Calculations on Co₃Ag₂Cu (C2/m) (in the Co₃Pt₂Cu lattice) with PBEsol yield a total magnetic moment per atom of 0.79 Bohr magnetons per atom.
Calculations on Cu₂Cr₃TaS₈ (R-3m) (uud state) with TM yield a total magnetic moment per atom of 0.21 Bohr magnetons per atom.
Calculations on Mn₄Co₈ZnIn₃ (Pm-3m) with vdW-DF2 yield a total magnetic moment per atom of 0.99 Bohr magnetons per atom.
Calculations on V2MoSe2Te4 (P3m1) with r2SCAN+rVV10 yield a total magnetic moment per atom of 0.22 Bohr magnetons per atom.